Simulation summary

According to r2SCAN+rVV10, the reaction P-O + HBr → P-Br + H-O of one molecule with one P-O bond in borophosphosilicate glass with three B and two P to 14 Si (modelled as Si28B6P4O75) (at one 1.56 Å bond picked as typical, with the attacked P bonded to 4 O, and the leaving O to 1 P and 1 Si at an angle of 138° to the bond, at the transition state) (remark: the glass is a bond-switching model) has a distance from the attacked P to the leaving O of 1.91 Å, a distance from the attacked P to the molecule's Br of 2.61 Å, a distance from the molecule's Br to the transferred H of 2.01 Å and a distance from the leaving O to the transferred H of 1.01 Å.